Simulation summary

Q: What does DFT (r2SCAN) give for indium oxide (No. 12)?
A: The formation energy is -1.75 eV/atom.
Experiment gives In2O3 (Ia-3) a formation enthalpy of -925.27 kJ/mol (298 K).

Q: What does r2SCAN+rVV10 give for Mg2NiAu4 (I4/mmm)?
A: The formation energy is -0.31 eV/atom.